Computed values

At the r2SCAN level, N3NaZr2 (space group C2/m) shows a net magnetic moment μ of 0.00 μB/atom.

At the r2SCAN level, Cu6H2NiOs9Zn2 (space group P3m1) shows a density ρ of 15.60 g cm⁻³, a decomposition energy (negative if stable) of 89 meV/atom, an E_coh of 5.39 eV atom⁻¹ and a N(EF) of 0.43 per eV per atom.

According to r²SCAN+rVV10, Ga2Ge2Hf3SiTe (space group I-4m2) has a density ρ of 9.79 g cm⁻³, an E_coh of 5.22 eV atom⁻¹ and a N(EF) of 0.291 per eV per atom.

At the r2SCAN level, B10Nb2S2SnTi4 (space group P-3m1) shows a cell volume per atom of 11.2 Å³ per atom.

At the a search for surface states (r²SCAN+rVV10) level, Be3Se4Zn (space group Pm) (remark: may differ on a face or cut of like energy) shows a calculated total extent of surface states into the band gap of 0.37 eV, a calculated band gap narrowing due to occupied surface states of 0.22 eV and a calculated energy depth to which empty surface states extend into the bandgap of 0.14 eV.

According to r2SCAN, AlLa3O6 (space group Cmc21) has a density ρ of 5.76 g cm⁻³, a decomposition energy (negative if stable) of 23 meV/atom and an E_coh of 6.87 eV atom⁻¹.

According to r2SCAN, a (0001) slab of CoN2Se2Zr2 (space group R-3m) (remark: may be polar) has a specific surface energy of 0.86 J/m^2.

According to r²SCAN+U, Ba2Cu2La2O15SrTi3 (space group Pma2) has a cell volume per atom of 12.3 Å³ per atom.

According to r²SCAN+rVV10, KF·4H2O (space group P21/c) has a G of 6 GPa and a Young's modulus E of 17 GPa.

According to r2SCAN, GePt6Rh (space group Cmcm) has a net magnetic moment μ of 0.00 μB/atom.

At the r²SCAN+rVV10 level, Bi7LaS12 (space group P21/m) shows a cell volume per atom of 24.9 Å³ per atom.

According to PBEsol, the (01-12) surface of TiNi3Zn4 (space group R-3m) (no spin) has a work function of 4.53 eV.

According to r2SCAN, SrY2Zr6N9 (space group C2/m) has a cell volume per atom of 13.0 Å³ per atom.

At the PBEsol level, Al6CdGa3Hg3Ir8Pd3 (space group Pmm2) shows a heat of formation of -0.64 eV atom⁻¹.

According to RPBE, a (001) slab of Ge8Mn9Pd10 (space group Cm) has an adsorption energy of atomic oxygen at the GGA-RPBE level of 0.48 eV.

At the r2SCAN level, Hf24O64Si7Th (space group P-42m) shows a density ρ of 9.25 g cm⁻³, a decomposition energy (negative if stable) of 90 meV/atom and an E_coh of 7.48 eV atom⁻¹.